First-principles data

| Crystal | Space group | System | Method | Calculated bandgap energy [eV] |
|---|---|---|---|---|
| Fe3Ga2Al | P4/mmm | - | GGA-PBEsol | 0.0 |
| AgIn₂AsS₂ | #119 | under an applied pressure of 2 GPa | PBEsol+D3 | 0.0 |